At the DFT (PBE) level, the (11-20) hexagonal Ni-Cu-Be compound NiCuBe6 surface (space group P-6m2) (non-spin-polarized) shows a surface energy γ of 2.08 J/m2.